At the r2SCAN level, Ir_{W} in wolframite-type magnesium tungsten oxide (1 out of 8) shows a substitution energy E_sub of 7.39 eV.